First-principles data

h-boron nitride (P63/mmc, hexagonal), Al–N complex (Al_B–N_B), at the measured lattice, charge +1, spin 1/2, about C1 symmetry, nucleus: B with 3 N at 1.43 to 1.48 Å, 2.47 Å from the atom with the most spin
functional: r2SCAN on HSE06 geometries
remark: in a test radical the isotropic part was over 25% off the all-electron value
isotropic ¹¹B hyperfine coupling constant: -3.81 MHz
dipolar hyperfine coupling T of ¹¹B (A∥ = a_iso + 2T): 0.76 MHz